Relaxed structures from a DFT study of CH adsorbed on Al-terminated NiAl(100)

They can include metastable forms and reference structures, such as a clean host or a free molecule. Learned potentials proposed many of the starting structures, and made any amorphous part.

A slab (Al48CHNi36), relaxed in rev-vdW-DF2 with the first 48 atoms held:
86
Lattice="10.3862 0 0 -3.9947 9.5872 0 0 0 25" pbc="T T F"
Al 1.997 0.4 6
Al 5.992 1.198 6
Al -0.399 1.997 6
Al 3.595 2.796 6
Al 7.59 3.595 6
Al 1.198 4.394 6
Al 5.193 5.193 6
Al -1.198 5.992 6
Al 2.796 6.791 6
Al 6.791 7.59 6
Al 0.399 8.389 6
Al 4.394 9.188 6
Ni 0 0 7.44
Ni 3.995 0.799 7.44
Ni 7.989 1.598 7.44
Ni 1.598 2.397 7.44
Ni 5.593 3.196 7.44
Ni -0.799 3.995 7.44
Ni 3.196 4.794 7.44
Ni 7.19 5.593 7.44
Ni 0.799 6.392 7.44
Ni 4.794 7.19 7.44
Ni -1.598 7.989 7.44
Ni 2.397 8.788 7.44
Al 1.997 0.4 8.881
Al 5.992 1.198 8.881
Al -0.399 1.997 8.881
Al 3.595 2.796 8.881
Al 7.59 3.595 8.881
Al 1.198 4.394 8.881
Al 5.193 5.193 8.881
Al -1.198 5.992 8.881
Al 2.796 6.791 8.881
Al 6.791 7.59 8.881
Al 0.399 8.389 8.881
Al 4.394 9.188 8.881
Ni 0 0 10.321
Ni 3.995 0.799 10.321
Ni 7.989 1.598 10.321
Ni 1.598 2.397 10.321
Ni 5.593 3.196 10.321
Ni -0.799 3.995 10.321
Ni 3.196 4.794 10.321
Ni 7.19 5.593 10.321
Ni 0.799 6.392 10.321
Ni 4.794 7.19 10.321
Ni -1.598 7.989 10.321
Ni 2.397 8.788 10.321
Al 2.008 0.374 11.818
Al 5.994 1.214 11.781
Al -0.371 1.943 11.757
Al 3.623 2.796 11.818
Al 7.529 3.601 11.757
Al 1.259 4.388 11.757
Al 5.166 5.193 11.817
Al -1.227 6.046 11.757
Al 2.794 6.775 11.78
Al 6.78 7.615 11.818
Al 0.386 8.381 11.781
Al 4.408 9.196 11.781
Ni -0.799 3.995 12.87
Ni 8.02 1.644 13.212
Ni 0.768 6.346 13.212
Ni 2.397 8.788 13.211
Ni 4.058 0.757 13.262
Ni 1.596 2.398 13.267
Ni 7.193 5.591 13.268
Ni 4.73 7.233 13.262
Ni 0.02 0.055 13.414
Ni 5.635 3.235 13.414
Ni 3.153 4.755 13.414
Ni -1.617 7.935 13.414
Al 6.061 1.188 14.642
Al -0.429 2.151 14.64
Al 7.743 3.627 14.641
Al 1.046 4.363 14.64
Al -1.168 5.839 14.641
Al 2.728 6.801 14.642
Al 0.436 8.329 14.642
Al 4.358 9.247 14.642
Al 2.055 0.425 14.672
Al 3.594 2.733 14.672
Al 5.194 5.257 14.671
Al 6.733 7.565 14.671
C -0.798 3.995 15.681
H -0.799 3.995 16.787
